Simulation summary

InGaZnO4 in the amorphous phase, O atom (bonded to 2 In and 1 Zn; 3.62 Å from the defect) at an O vacancy holding two H (charge +2; as one H on metal and a hydroxyl; the missing O was bonded to 2 In and 1 Zn; nearest metals In at 2.0 Å, In at 2.3 Å, Zn at 2.7 Å, Ga at 3.4 Å and Ga at 3.6 Å) by LAK on r²SCAN geometries (remark: such values missed their lab check; a learned potential made the glass; the structure isn't a minimum in HSE06) -> ¹⁷O quadrupolar coupling constant C_Q 5.15 MHz